| Formula | Space group | Method | Unsigned quadrupole coupling constant (QCC) of Ti [MHz] | Highest-frequency Ti NQR line [MHz] | Vzz at the Nb nucleus [×10²¹ V/m²] | Asymmetry parameter of the electric field gradient at Nb | Unsigned quadrupole coupling constant (QCC) of Nb [MHz] | Highest-frequency Nb NQR line [MHz] |
|---|---|---|---|---|---|---|---|---|
| BaTiNb2O8 | C2/m | r²SCAN | 20.3 | 4.35 | 3.66 | 0.11 | 28.3 | 4.72 |